At the SCAN level, YScInN3 (Imm2) shows an electron band mass of 0.43 mₑ.
According to DFT (PBEsol), TaRhCo2 (P4/mmm) (remark: without LO-TO splitting) has a highest-frequency Γ mode without LO–TO splitting of 258 cm⁻¹.